DFT results

When W (Im-3m) is measured, the mean surface energy is 2.8 J/m² (solid-vapor surface). We ran DFT (PBE) on a (1 1 1)-oriented surface of wolfram (W) (film 4.6 angstroms in thickness) (remark: doubtful: it includes the strain energy of another functional's geometry) and found that its surface energy is 3.63 J m-2.

When the (110) surface of tetragonal LaC2 in I4/mmm (11.0 Å film) is calculated with DFT (r2SCAN), the surface energy is 0.66 J m-2.

When the tetragonal hafnium(IV) oxide(1 0 0) surface (film 7.2 angstroms in thickness) is calculated with rVV10 (remark: doubtful: it includes the strain energy of another functional's geometry), the surface energy is 1.42 J m-2.

We ran DFT (LDA) on the trigonal RuWN$_{2}$(11$\bar{2}$0) surface in P3m1 (film 8.5 angstroms in thickness) and found that its surface energy is 1.73 J m-2.

In the lab, NbC (Fm-3m) shows a mean surface energy of 2.35 J/m². When the rock-salt columbium carbide(0 0 1) surface (film 17.9 angstroms in thickness) is calculated with PET-OMat-S (machine-learned potential), the surface energy is 1.09 J m-2.

When the (001) surface of MgCuAs in P4/nmm (6.3 Å film) is calculated with DFT (PBE), the surface energy is 0.56 J m-2.

Experimentally, Y2O3 (cubic, Ia-3) has a mean surface energy of 1.66 J/m² (surface enthalpy). We ran DFT (PBEsol) on the (010) surface of Y2O3 in Pccn (6.1 Å film) and found that its surface energy is 1.03 J m-2.

When the (11-20) surface of CrNbC2 in P-6m2 (5.8 Å film) is calculated with DFT (r2SCAN) (remark: doubtful: it includes the strain energy of another functional's geometry), the surface energy is 2.72 J m-2.